Simulation summary

[r2SCAN+rVV10] At2ClGd (C2/m, #12): formation energy = -1.73 eV per atom
[r²SCAN] SrMgPd5P2 (P4/mmm): formation energy = -0.81 eV per atom
[r2SCAN+U] CdCl8Na2U (P2/m, #10): formation energy = -1.89 eV per atom
[r²SCAN] H6IrNaPb (F-43m, #216): formation energy = -0.22 eV per atom
[r2SCAN+rVV10] CsK2TaTe4 (I-42m, #121): formation energy = -0.94 eV per atom
[r2SCAN+rVV10] CaFeSi (Cmme, #67): formation energy = -0.36 eV per atom
[r2SCAN+rVV10] SbP (C2): formation energy = 0.15 eV per atom
[r²SCAN] TaNiRuZn (F-43m): formation energy = -0.29 eV per atom
[r²SCAN] Ba2InAl (Imm2): formation energy = -0.36 eV per atom
[r²SCAN] Cu6Si4Sr (P-6m2, #187): formation energy = -0.12 eV per atom
[r²SCAN] CNb4P2 (P-62m, #189): formation energy = -0.92 eV per atom
[r2SCAN+rVV10] Cs2EuTa6Cl18 (R-3): formation energy = -1.87 eV per atom
[r²SCAN] Mg2Ni9Zr (R-3m, #166): formation energy = -0.23 eV per atom
[r2SCAN+rVV10] CsTlSnBr6 (P312): formation energy = -1.05 eV per atom
[r²SCAN] CuGaPPd4 (P4/mmm, #123): formation energy = -0.49 eV per atom
[r2SCAN+U+rVV10] chromic iodide (C2/m, #12): formation energy = -0.57 eV per atom; vs expt.: CrI3 (CrCl3 type): formation enthalpy -204 kJ/mol
[r2SCAN+rVV10] IrS4 (P21/c, #14): formation energy = -0.28 eV per atom
[r²SCAN] Ca2PtSn3 (Cm, #8): formation energy = -0.71 eV per atom
[r²SCAN] Au2In3Y2 (C2/m, #12): formation energy = -0.69 eV per atom
[r2SCAN+rVV10] F4Sb (P21/c, #14): formation energy = -2.50 eV per atom
[r²SCAN] Fe5NbV4 (P4/mmm, #123): formation energy = -0.03 eV per atom
[r²SCAN] Al3Zn (Pm-3m, #221): formation energy = 0.04 eV per atom
[r2SCAN+rVV10] AgAu2Cl9K3 (P-3m1, #164): formation energy = -1.23 eV per atom
[r2SCAN+U] Bi2ZnVO6 (P4mm): formation energy = -1.78 eV per atom